{"compound": "TiO2(101) (anatase, clean surface)", "system": "surface Ti atom (bonded to 5 O, and to F of the adsorbate; 0.6 Å below the adsorbate-free surface's top heavy atom) beside reacted SiF4 (split into F3Si (on O and Ti) and F (on Ti)), coverage 0.86 per nm²", "method": "r2SCAN+rVV10", "remark": "other products may be lower", "shortest Ti–O bond length [Å]": 1.91, "longest Ti–O bond length [Å]": 2.13, "Ti(surface)-F(adsorbate) bond distance [Å]": 1.78}